First-principles data

When ErAgTe2 [P-421m] is calculated with r²SCAN, the DOS near E_F (about ±0.2 eV) is 0.790 states/eV per atom, the spin polarization near the Fermi level is -85.17 % and the maximum site-projected spin moment is 2.762 Bohr magnetons.
We ran HSE on HfZr2PtAuNiAl3 [#44] and found that its atomic volume is 17.2 Å³/atom.
We ran BEEF-vdW on the Vac_O^{×} defect in YV4Cu3O12 [#204] (40-atom supercell, elemental reference states) (remark: doubtful: it includes the strain energy of another functional's geometry) and found that its formation energy is 3.84 eV.
We ran HSE on the (11-20) facet of RhCoCu2Al6 [#156] (film thickness 4.1 Å) and found that its theoretical electronic band gap is 0.00 eV.
We ran GGA-PBEsol on the (010) surface of HfGeN2O [Cc] (6.2 Å film) (remark: doubtful: the cells may differ in a second way, such as a distortion that only some of them made, so their differences needn't come from the stated change) and found that its valence band maximum below the vacuum level is 5.63 eV.
We ran r²SCAN on InAl2P3 [C2/m] and found that its Al–neighbour distance averaged over the 4 closest atoms is 2.460 Å.
We ran r²SCAN on the Sc_Zr defect in ZrAgCu [#187] (1 in every 12 substituted) and found that its unit cell dimension a is 4.531 Å, its unit-cell edge length c is 2.849 Å, its mean dopant-site bond length (CN = 14) is 2.963 Å and its relative change in mean atomic volume is 0.229 %.
When Nb2V3Al [#166] is calculated with PET-MAD-S 1.6 (machine-learned potential), the atomic volume is 15.5 Å³/atom.